crystal	symmetry	case	functional	remark	result
Zr5Fe4Co	P4/mmm	(110) surface, 4.4 Å film	HSE06	doubtful: it includes the strain energy of another functional's geometry	surface energy 1.66 J/m²
IrFe8	I4/mmm	-	HSE06	-	net magnetic moment 2.68 μB per atom